{"formula": "ordered MnAl0.5Ga0.5", "sg": "P4/mmm", "xc": "PBEsol", "magnetic moment [Bohr magnetons per atom]": 1.2}
{"formula": "Cu2NiCoNbTi", "sg": "P3m1", "case": "superlattice period 1 + 1", "xc": "PBEsol", "heat of formation [eV atom⁻¹]": -0.1}
{"formula": "TaNbRu2Co2Al2", "sg": "P-4m2", "case": "2 + 2 superlattice", "xc": "LDA+SOC", "magnetic moment [Bohr magnetons per atom]": 0.2}
{"formula": "MoNbC2", "sg": "P63/mmc", "xc": "vdW-DF", "heat of formation [eV atom⁻¹]": -0.1}
{"formula": "MgSr2H6", "sg": "P-3m1", "xc": "r²SCAN", "heat of formation [eV atom⁻¹]": -0.5}
{"formula": "AlZn2La4", "sg": "R-3m", "xc": "TM", "density of electronic states g(E) within roughly 0.4 eV on either side of the Fermi level [states/eV per atom]": 1.092}
{"formula": "Bi2NiRhSr", "sg": "P4/nmm", "xc": "r²SCAN", "density of electronic states g(E) within roughly 0.4 eV on either side of the Fermi level [states/eV per atom]": 0.633}
{"formula": "VNbIn2O8", "sg": "Amm2", "case": "superlattice period 1 + 1", "xc": "PET-OMAD-S (machine-learned potential)", "Debye temperature ΘD from the average sound velocity [K]": 379.1}